First-principles data

SrHg<sub>2</sub>Sn<sub>2</sub> (space group No. 12) was studied in r²SCAN + SOC (remark: The undoped crystal's own electrons and holes change the coefficient by 10 μV/K or more up to 10²¹ per cm³ at 300 K, up to 10²¹ at 600 K and up to 10²¹ at 900 K, and the second set's often at heavier doping and lower temperature too. Those values, of which some even have their sign reversed, hang on the overlap, and on giving electrons and holes the same relaxation time. r2SCAN can close a real gap), where its σ/τ (undoped, best-conducting axis, 300 K) equals 170 ×10¹⁸ per Ω m s, its σ/τ (undoped, best-conducting axis, 600 K) equals 160 ×10¹⁸ per Ω m s, its σ/τ (undoped, best-conducting axis, 900 K) equals 160 ×10¹⁸ per Ω m s, its σ<sub>2</sub>/τ (undoped, 300 K) equals 160 ×10¹⁸ per Ω m s, its σ<sub>2</sub>/τ (undoped, 600 K) equals 160 ×10¹⁸ per Ω m s and its σ<sub>2</sub>/τ (undoped, 900 K) equals 160 ×10¹⁸ per Ω m s.

CaZnSn (space group No. 186) was studied in r²SCAN + SOC (remark: The undoped crystal's own electrons and holes change the coefficient by 10 μV/K or more up to 10²⁰ per cm³ at 300 K, up to 10²⁰ at 600 K and up to 10²⁰ at 900 K, and the second set's often at heavier doping and lower temperature too. Those values, of which some even have their sign reversed, hang on the overlap, and on giving electrons and holes the same relaxation time. r2SCAN can close a real gap), where its σ/τ at zero doping and T = 300 K equals 54 ×10¹⁸ per Ω m s, its σ/τ at zero doping and T = 600 K equals 56 ×10¹⁸ per Ω m s and its σ/τ at zero doping and T = 900 K equals 60 ×10¹⁸ per Ω m s.

tetragonal tungsten silicide was studied in r²SCAN + SOC (remark: The undoped crystal's own electrons and holes change the coefficient by 10 μV/K or more up to 10²⁰ per cm³ at 300 K, up to 10²¹ at 600 K and up to 10²¹ at 900 K, and the second set's often at heavier doping and lower temperature too. Those values, of which some even have their sign reversed, hang on the overlap, and on giving electrons and holes the same relaxation time. HSE06 gives these bands no gap), where its σ/τ at zero doping and T = 300 K equals 140 ×10¹⁸ per Ω m s, its σ/τ at zero doping and T = 600 K equals 140 ×10¹⁸ per Ω m s and its σ/τ at zero doping and T = 900 K equals 140 ×10¹⁸ per Ω m s.

Rb<sub>2</sub>SiAs<sub>2</sub> (space group No. 72) was studied in r²SCAN + SOC, where its σ/τ at zero doping and T = 900 K equals 0.0022 ×10¹⁸ per Ω m s.

InP3 (space group R-3m) was studied in r²SCAN + SOC (remark: The undoped crystal's own electrons and holes change the coefficient by 10 μV/K or more up to 10²¹ per cm³ at 300 K, up to 10²¹ at 600 K and up to 10²¹ at 900 K, and the second set's often at heavier doping and lower temperature too. Those values hang on the overlap, and on giving electrons and holes the same relaxation time. r2SCAN can close a real gap. HSE06 gives these bands no gap), where its σ/τ at zero doping and T = 300 K equals 61 ×10¹⁸ per Ω m s, its σ/τ at zero doping and T = 600 K equals 64 ×10¹⁸ per Ω m s and its σ/τ at zero doping and T = 900 K equals 68 ×10¹⁸ per Ω m s.

Within HSE06 + SOC, WGe2 (space group I4/mmm) is found to have an undoped electrical conductivity over relaxation time along the a axis at 300 K of 130 ×10¹⁸ per Ω m s, an undoped electrical conductivity over relaxation time along the a axis at 600 K of 130 ×10¹⁸ per Ω m s, an undoped electrical conductivity over relaxation time along the a axis at 900 K of 140 ×10¹⁸ per Ω m s, a c-axis electrical conductivity per relaxation time σ/τ of the undoped material at 300 K of 170 ×10¹⁸ per Ω m s, a c-axis electrical conductivity per relaxation time σ/τ of the undoped material at 600 K of 180 ×10¹⁸ per Ω m s and a c-axis electrical conductivity per relaxation time σ/τ of the undoped material at 900 K of 200 ×10¹⁸ per Ω m s.

Cu<sub>2</sub>HfSeS<sub>2</sub> (space group No. 12) was studied in r²SCAN + SOC (remark: The undoped crystal's own electrons and holes change the coefficient by 10 μV/K or more up to 10¹⁹ per cm³ at 900 K, and the second set's often at heavier doping and lower temperature too. Those values hang on the gap, and on giving electrons and holes the same relaxation time. r2SCAN usually makes a gap too narrow. HSE06 gives these bands a gap of 1.48 eV), where its σ/τ (undoped, best-conducting axis, 600 K) equals 0.0019 ×10¹⁸ per Ω m s, its σ/τ (undoped, best-conducting axis, 900 K) equals 0.070 ×10¹⁸ per Ω m s, its σ<sub>2</sub>/τ (undoped, 600 K) equals 0.00057 ×10¹⁸ per Ω m s, its σ<sub>2</sub>/τ (undoped, 900 K) equals 0.020 ×10¹⁸ per Ω m s, its intrinsic conductivity per relaxation time σ/τ at 600 K along the least conductive axis equals 0.00031 ×10¹⁸ per Ω m s and its intrinsic conductivity per relaxation time σ/τ at 900 K along the least conductive axis equals 0.010 ×10¹⁸ per Ω m s.

MgCd3Te4 (space group I-42m) was studied in HSE06 + SOC, where its undoped electrical conductivity over relaxation time along the a axis at 900 K equals 9.4e-05 ×10¹⁸ per Ω m s and its c-axis electrical conductivity per relaxation time σ/τ of the undoped material at 900 K equals 9.2e-05 ×10¹⁸ per Ω m s.

Within r²SCAN + SOC, molybdenite (molybdenum(IV) sulfide) (space group No. 194) (remark: The undoped crystal's own electrons and holes change the coefficient by 10 μV/K or more up to 10¹⁸ per cm³ at 900 K, and the second set's often at heavier doping and lower temperature too. Those values hang on the gap, and on giving electrons and holes the same relaxation time. r2SCAN usually makes a gap too narrow. HSE06 gives these bands a gap of 1.46 eV) is found to have an undoped electrical conductivity over relaxation time along the a axis at 600 K of 0.00054 ×10¹⁸ per Ω m s, an undoped electrical conductivity over relaxation time along the a axis at 900 K of 0.027 ×10¹⁸ per Ω m s, a c-axis electrical conductivity per relaxation time σ/τ of the undoped material at 600 K of 0.00039 ×10¹⁸ per Ω m s and a c-axis electrical conductivity per relaxation time σ/τ of the undoped material at 900 K of 0.019 ×10¹⁸ per Ω m s.

Tl<sub>2</sub>SiSe<sub>3</sub> (space group No. 2) was studied in HSE06 + SOC, where its σ/τ (undoped, best-conducting axis, 900 K) equals 8.9e-05 ×10¹⁸ per Ω m s, its σ<sub>2</sub>/τ (undoped, 900 K) equals 7e-05 ×10¹⁸ per Ω m s and its intrinsic conductivity per relaxation time σ/τ at 900 K along the least conductive axis equals 4.3e-05 ×10¹⁸ per Ω m s.

Within HSE06 + SOC, Ca<sub>4</sub>BiSbO (space group No. 107) is found to have an undoped electrical conductivity over relaxation time along the a axis at 600 K of 9.4e-05 ×10¹⁸ per Ω m s, an undoped electrical conductivity over relaxation time along the a axis at 900 K of 0.0059 ×10¹⁸ per Ω m s, a c-axis electrical conductivity per relaxation time σ/τ of the undoped material at 600 K of 2.8e-05 ×10¹⁸ per Ω m s and a c-axis electrical conductivity per relaxation time σ/τ of the undoped material at 900 K of 0.0020 ×10¹⁸ per Ω m s.

Within r²SCAN + SOC, Sn2Se3S (space group P-1) (remark: The undoped crystal's own electrons and holes change the coefficient by 10 μV/K or more up to 10¹⁸ per cm³ at 600 K and up to 10¹⁹ at 900 K, and the second set's often at heavier doping and lower temperature too. Those values, of which some even have their sign reversed, hang on the gap, and on giving electrons and holes the same relaxation time. r2SCAN usually makes a gap too narrow. HSE06 gives these bands a gap of 1.06 eV) is found to have a σ/τ at zero doping and T = 600 K of 0.017 ×10¹⁸ per Ω m s and a σ/τ at zero doping and T = 900 K of 0.31 ×10¹⁸ per Ω m s.

La<sub>2</sub>OTe<sub>2</sub> (space group No. 72) was studied in HSE06 + SOC, where its σ/τ at zero doping and T = 300 K equals 1.2e-05 ×10¹⁸ per Ω m s, its σ/τ at zero doping and T = 600 K equals 0.0092 ×10¹⁸ per Ω m s and its σ/τ at zero doping and T = 900 K equals 0.11 ×10¹⁸ per Ω m s.

BaSiTe3 (space group P-1) was studied in HSE06 + SOC, where its σ/τ at zero doping and T = 900 K equals 0.0015 ×10¹⁸ per Ω m s.

Within r²SCAN + SOC, beta′-As2Te3 (space group P21/m) (remark: The undoped crystal's own electrons and holes change the coefficient by 10 μV/K or more up to 10¹⁹ per cm³ at 600 K and up to 10²⁰ at 900 K, and the second set's often at heavier doping and lower temperature too. Those values, of which some even have their sign reversed, hang on the gap, and on giving electrons and holes the same relaxation time. r2SCAN usually makes a gap too narrow. In the DFT code and without spin-orbit coupling, HSE06 gives these bands a gap of 0.62 eV) is found to have a σ/τ (undoped, best-conducting axis, 300 K) of 0.015 ×10¹⁸ per Ω m s, a σ/τ (undoped, best-conducting axis, 600 K) of 0.73 ×10¹⁸ per Ω m s, a σ/τ (undoped, best-conducting axis, 900 K) of 3.5 ×10¹⁸ per Ω m s, a σ<sub>2</sub>/τ (undoped, 300 K) of 0.011 ×10¹⁸ per Ω m s, a σ<sub>2</sub>/τ (undoped, 600 K) of 0.53 ×10¹⁸ per Ω m s and a σ<sub>2</sub>/τ (undoped, 900 K) of 2.6 ×10¹⁸ per Ω m s.

tetragonal rutile tin(IV) oxide was studied in r²SCAN + SOC, where its σ/τ at zero doping and T = 900 K equals 9e-05 ×10¹⁸ per Ω m s.

Ca<sub>2</sub>Bi<sub>2</sub>O<sub>7</sub> (space group No. 74) was studied in r²SCAN + SOC (remark: The undoped crystal's own electrons and holes change the coefficient by 10 μV/K or more up to 10¹⁹ per cm³ at 900 K, and the second set's often at heavier doping and lower temperature too. Those values, of which some even have their sign reversed, hang on the gap, and on giving electrons and holes the same relaxation time. r2SCAN usually makes a gap too narrow. HSE06 gives these bands a gap of 1.93 eV), where its σ/τ at zero doping and T = 600 K equals 0.00058 ×10¹⁸ per Ω m s and its σ/τ at zero doping and T = 900 K equals 0.029 ×10¹⁸ per Ω m s.

beta-zinc diphosphide (space group No. 14) was studied in HSE06 + SOC, where its σ/τ at zero doping and T = 900 K equals 0.0013 ×10¹⁸ per Ω m s.

Within HSE06 + SOC, Sb3SeS3 (space group P-1) is found to have a σ/τ at zero doping and T = 300 K of 150 ×10¹⁸ per Ω m s, a σ/τ at zero doping and T = 600 K of 150 ×10¹⁸ per Ω m s and a σ/τ at zero doping and T = 900 K of 140 ×10¹⁸ per Ω m s.

Within r²SCAN + SOC, Ba<sub>2</sub>SrIn<sub>2</sub>As<sub>4</sub> (space group No. 12) (remark: The undoped crystal's own electrons and holes change the coefficient by 10 μV/K or more up to 10¹⁸ per cm³ at 600 K and up to 10¹⁹ at 900 K, and the second set's often at heavier doping and lower temperature too. Those values, of which some even have their sign reversed, hang on the gap, and on giving electrons and holes the same relaxation time. r2SCAN usually makes a gap too narrow. HSE06 gives these bands a gap of 0.73 eV) is found to have an intrinsic conductivity per relaxation time σ/τ at 300 K along the least conductive axis of 0.00011 ×10¹⁸ per Ω m s, an intrinsic conductivity per relaxation time σ/τ at 600 K along the least conductive axis of 0.025 ×10¹⁸ per Ω m s and an intrinsic conductivity per relaxation time σ/τ at 900 K along the least conductive axis of 0.17 ×10¹⁸ per Ω m s.

Bi<sub>3</sub>Te<sub>2</sub>S (space group No. 164) was studied in r²SCAN + SOC (remark: The undoped crystal's own electrons and holes change the coefficient by 10 μV/K or more up to 10¹⁹ per cm³ at 300 K, up to 10²⁰ at 600 K and up to 10²⁰ at 900 K, and the second set's often at heavier doping and lower temperature too. Those values hang on the gap, and on giving electrons and holes the same relaxation time. r2SCAN usually makes a gap too narrow. HSE06 gives these bands a gap of 0.05 eV), where its σ/τ at zero doping and T = 300 K equals 2.1 ×10¹⁸ per Ω m s, its σ/τ at zero doping and T = 600 K equals 5.8 ×10¹⁸ per Ω m s and its σ/τ at zero doping and T = 900 K equals 9.0 ×10¹⁸ per Ω m s.

Within HSE06 + SOC, Hg<sub>4</sub>BeSe<sub>5</sub> (space group No. 82) is found to have an undoped electrical conductivity over relaxation time along the a axis at 300 K of 6.6e-05 ×10¹⁸ per Ω m s, an undoped electrical conductivity over relaxation time along the a axis at 600 K of 0.026 ×10¹⁸ per Ω m s, an undoped electrical conductivity over relaxation time along the a axis at 900 K of 0.23 ×10¹⁸ per Ω m s, a c-axis electrical conductivity per relaxation time σ/τ of the undoped material at 300 K of 6.6e-05 ×10¹⁸ per Ω m s, a c-axis electrical conductivity per relaxation time σ/τ of the undoped material at 600 K of 0.025 ×10¹⁸ per Ω m s and a c-axis electrical conductivity per relaxation time σ/τ of the undoped material at 900 K of 0.23 ×10¹⁸ per Ω m s.

Within HSE06 + SOC, W<sub>3</sub>MoSe<sub>4</sub>S<sub>4</sub> (space group No. 156) is found to have a σ/τ at zero doping and T = 600 K of 0.00052 ×10¹⁸ per Ω m s and a σ/τ at zero doping and T = 900 K of 0.018 ×10¹⁸ per Ω m s.

Within r²SCAN + SOC, CsGa<sub>3</sub> (space group No. 119) (remark: The undoped crystal's own electrons and holes change the coefficient by 10 μV/K or more up to 10¹⁹ per cm³ at 600 K and up to 10²⁰ at 900 K, and the second set's often at heavier doping and lower temperature too. Those values hang on the gap, and on giving electrons and holes the same relaxation time. r2SCAN usually makes a gap too narrow. HSE06 gives these bands a gap of 0.43 eV) is found to have a σ/τ at zero doping and T = 300 K of 0.016 ×10¹⁸ per Ω m s, a σ/τ at zero doping and T = 600 K of 0.84 ×10¹⁸ per Ω m s and a σ/τ at zero doping and T = 900 K of 3.9 ×10¹⁸ per Ω m s.

Within r²SCAN + SOC, Sr<sub>3</sub>CaTe<sub>4</sub> (space group No. 65) is found to have an undoped electrical conductivity over relaxation time along the a axis at 900 K of 0.00012 ×10¹⁸ per Ω m s, a relaxation-time-normalized electrical conductivity of the undoped crystal parallel to the b axis at 900 K of 0.00012 ×10¹⁸ per Ω m s and a c-axis electrical conductivity per relaxation time σ/τ of the undoped material at 900 K of 0.00012 ×10¹⁸ per Ω m s.

SrSi<sub>7</sub>P<sub>10</sub> (space group No. 1) was studied in HSE06 + SOC, where its σ/τ (undoped, best-conducting axis, 900 K) equals 0.0036 ×10¹⁸ per Ω m s, its σ<sub>2</sub>/τ (undoped, 900 K) equals 0.0019 ×10¹⁸ per Ω m s and its intrinsic conductivity per relaxation time σ/τ at 900 K along the least conductive axis equals 0.0018 ×10¹⁸ per Ω m s.

CaAgAs (space group No. 189) was studied in r²SCAN + SOC (remark: The undoped crystal's own electrons and holes change the coefficient by 10 μV/K or more up to 10¹⁸ per cm³ at 300 K, up to 10¹⁹ at 600 K and up to 10¹⁹ at 900 K, and the second set's often at heavier doping and lower temperature too. Those values hang on the gap, and on giving electrons and holes the same relaxation time. r2SCAN usually makes a gap too narrow. HSE06 gives these bands a gap of 0.07 eV), where its undoped electrical conductivity over relaxation time along the a axis at 300 K equals 0.51 ×10¹⁸ per Ω m s, its undoped electrical conductivity over relaxation time along the a axis at 600 K equals 1.7 ×10¹⁸ per Ω m s, its undoped electrical conductivity over relaxation time along the a axis at 900 K equals 2.9 ×10¹⁸ per Ω m s, its c-axis electrical conductivity per relaxation time σ/τ of the undoped material at 300 K equals 1.3 ×10¹⁸ per Ω m s, its c-axis electrical conductivity per relaxation time σ/τ of the undoped material at 600 K equals 3.9 ×10¹⁸ per Ω m s and its c-axis electrical conductivity per relaxation time σ/τ of the undoped material at 900 K equals 6.3 ×10¹⁸ per Ω m s.

Within r²SCAN + SOC, BaAs<sub>2</sub>P (space group No. 12) (remark: The undoped crystal's own electrons and holes change the coefficient by 10 μV/K or more up to 10¹⁸ per cm³ at 600 K and up to 10¹⁹ at 900 K, and the second set's often at heavier doping and lower temperature too. Those values, of which some even have their sign reversed, hang on the gap, and on giving electrons and holes the same relaxation time. r2SCAN usually makes a gap too narrow. HSE06 gives these bands a gap of 0.91 eV) is found to have a σ/τ at zero doping and T = 300 K of 1.1e-05 ×10¹⁸ per Ω m s, a σ/τ at zero doping and T = 600 K of 0.013 ×10¹⁸ per Ω m s and a σ/τ at zero doping and T = 900 K of 0.18 ×10¹⁸ per Ω m s.

Within HSE06 + SOC, Cu<sub>2</sub>ZrTeS<sub>2</sub> (space group No. 12) is found to have a σ/τ at zero doping and T = 300 K of 7.3e-06 ×10¹⁸ per Ω m s, a σ/τ at zero doping and T = 600 K of 0.011 ×10¹⁸ per Ω m s and a σ/τ at zero doping and T = 900 K of 0.16 ×10¹⁸ per Ω m s.

Bi<sub>2</sub>Sn<sub>4</sub>Se<sub>7</sub> (space group No. 12) was studied in HSE06 + SOC, where its σ/τ at zero doping and T = 300 K equals 9.1 ×10¹⁸ per Ω m s, its σ/τ at zero doping and T = 600 K equals 18 ×10¹⁸ per Ω m s and its σ/τ at zero doping and T = 900 K equals 25 ×10¹⁸ per Ω m s.

SrBiCuOSe<sub>2</sub> (space group No. 11) was studied in r²SCAN + SOC (remark: The undoped crystal's own electrons and holes change the coefficient by 10 μV/K or more up to 10¹⁸ per cm³ at 600 K and up to 10¹⁹ at 900 K, and the second set's often at heavier doping and lower temperature too. Those values, of which some even have their sign reversed, hang on the gap, and on giving electrons and holes the same relaxation time. r2SCAN usually makes a gap too narrow. HSE06 gives these bands a gap of 1.40 eV), where its σ/τ (undoped, best-conducting axis, 600 K) equals 0.010 ×10¹⁸ per Ω m s, its σ/τ (undoped, best-conducting axis, 900 K) equals 0.23 ×10¹⁸ per Ω m s, its σ<sub>2</sub>/τ (undoped, 600 K) equals 0.0018 ×10¹⁸ per Ω m s, its σ<sub>2</sub>/τ (undoped, 900 K) equals 0.039 ×10¹⁸ per Ω m s, its intrinsic conductivity per relaxation time σ/τ at 600 K along the least conductive axis equals 8.9e-05 ×10¹⁸ per Ω m s and its intrinsic conductivity per relaxation time σ/τ at 900 K along the least conductive axis equals 0.0024 ×10¹⁸ per Ω m s.

MgPTe<sub>3</sub> (space group No. 12) was studied in HSE06 + SOC, where its σ/τ at zero doping and T = 900 K equals 0.0015 ×10¹⁸ per Ω m s.